## fcc Cu Σ19(331)[1-10] STGB containing a solute Cl atom, solute at the most compressed Cu site of the GB, 1 atom per 1.11 nm²
r²SCAN results
remark: this method missed its lab check
segregation energy relative to a substitutional site in bulk Cu (negative = favorable segregation): 0.08 eV

## Ga solute at the CSL-matched Cu(111)‖Ru(0001) interface, substituting on the most open Cu site, one solute atom per 0.72 nm², matched at 13:12 surface cells, rotated by 16.1°, Ru strained by -2.7% and -2.7%
r²SCAN results
remark: not checked against measurements; an idealized interface, with no sites tried inside the Ru
segregation energy relative to a substitutional site in bulk Cu (negative = favorable segregation): -0.21 eV

## Hf at the coincidence interface of Cu(111) with N-terminated TiN(111), substituting on the most open Cu site, one solute atom per 0.66 nm², matched at 4:3 surface cells, rotated by 30°, TiN strained by -2.4% and -2.4%
r²SCAN results
remark: not checked against measurements; an idealized interface, with no sites tried inside the TiN; the two sides sheared, so it depends on the coverage
segregation energy relative to a substitutional site in bulk Cu (negative = favorable segregation): 0.02 eV

## Sn segregant at the Ta-terminated Cu(111)/WC-type TaN(0001) coincidence interface, substituting at the Cu site of greatest compression, areal density one solute per 0.66 nm², 4:3 cell matching, rotation angle 30°, TaN in-plane strains of -0.6% and -0.6%
r²SCAN results
remark: not checked against measurements; an idealized interface, with no sites tried inside the TaN
segregation energy relative to a substitutional site in bulk Cu (negative = favorable segregation): -0.05 eV